First-principles data

tetragonal CsSnI₂Cl [#123] by r²SCAN (remark: doubtful: the cell and its end members may not have kept one structure) -> formation energy referenced to the Pm3̄m phases of CsSnI₃ and CsSnCl₃ 7.141 meV per atom